Q: What does PBE+U give for AgCuV2O4 (space group Cm)?
A: The largest spin moment on one atom is 1.910 μB.

Task: estimate the revPBE result for Mn2CoCuSb2 (space group P-4m2) (+3% biaxial strain in the (100) plane, other dimensions held).
Answer: density of states within about 0.2 eV of the Fermi level 0.316 states/eV per atom, spin polarisation near the Fermi level 84.28 % and largest spin moment on one atom 3.780 μB

Task: estimate the WC result for a nanosheet of SnSeTe (fixed WSeTe cell).
Answer: density of states within about 0.2 eV of the Fermi level 0.359 states/eV per atom

Q: What does PET-OMat-S (machine-learned potential) give for B2 AlRh (space group Pm-3m)?
A: The bulk modulus is 190 GPa.